Computed values

Within DFT-PBE, the (11$\bar{2}$0) GaLiS$_2$ surface (space group R3m) (9.0 Å slab) is found to have a specific surface energy of 0.2 J/m^2.
the (001) WCoP surface (space group Pnma) (13.4 Å slab) was studied in DFT-PBE, where its work function φ equals 4.3 eV.